{"formula": "Cr2AlC MAX phase", "sg": "P63/mmc, no. 194", "xc": "GGA-PBE", "maximum local moment m_max [μB]": 0.58, "μ0M [T]": 0.00, "magnitude of the spin polarisation P at the Fermi energy [%]": 0.0, "energy of the lowest non-ferromagnetic order relative to the ferromagnetic state [meV per magnetic atom]": -6}
{"formula": "LaEuAl2O6", "sg": "Imm2", "xc": "r²SCAN", "shear modulus μ [GPa]": 121, "Young's modulus [GPa]": 303}
{"formula": "Ba2SrTeO6", "sg": "R-3, no. 148", "xc": "HSEsol", "calculated direct band gap [eV]": 5.74, "ρ_calc [g/cm3]": 6.33, "formation energy ΔEcp relative to the most competing phases [meV atom⁻¹]": -54}
{"formula": "AgCuIBr", "sg": "R3m, no. 160", "xc": "diffusion Monte Carlo on cohesion (with LDA's fixed nodes)", "diffusion Monte Carlo cohesive energy [eV per atom]": 2.50}
{"formula": "Co2Rh4GaGe", "sg": "R-3m, no. 166", "xc": "GGA-PBE", "E_form [eV per atom]": -0.26}
{"formula": "Ti2TeCl4", "sg": "C2/c, no. 15", "xc": "r2SCAN+U+rVV10", "maximum local moment m_max [μB]": 0.80, "μ0M [T]": 0.00, "energy of the lowest non-ferromagnetic order relative to the ferromagnetic state [meV per magnetic atom]": -1}
{"formula": "USbS", "sg": "P4/nmm, no. 129", "xc": "r2SCAN+rVV10", "remark": "the magnetic order is undecided", "maximum local moment m_max [μB]": 2.51, "μ0M [T]": 0.45, "magnitude of the spin polarisation P at the Fermi energy [%]": 74, "energy of the lowest non-ferromagnetic order relative to the ferromagnetic state [meV per magnetic atom]": 0.0}
{"formula": "AlSi4C4N", "sg": "P3m1, no. 156", "xc": "HSEsol", "total magnetic moment per atom [Bohr magnetons per atom]": 0.00}